Simulation summary

SrPr4Sn15 (P4/mmm), zinc at an interstitial site (Zn_i) / r2SCAN meta-GGA (remark: with the framework broken) / single-atom zinc binding energy in the host: -0.20 eV